Compound, Symmetry, Case, Functional, Strain enthalpy (at 1.4% shear strain) [meV/atom], Strain enthalpy (at 3.5% shear strain) [meV/atom], Strain enthalpy (at 7% shear strain) [meV/atom], Strain enthalpy (at 10.5% shear strain) [meV/atom], Strain enthalpy (at 14% shear strain) [meV/atom], Strain enthalpy (at 17.5% shear strain) [meV/atom]
GaSb, F4̄3m, "under a constant hydrostatic tension of 2 GPa, in shear on (111) along [11-2], other stresses relaxed, stress and strain counted from the hydrostatic state", r2SCAN, 0.5, 3.1, 11.9, 25.9, 44.3, 66.4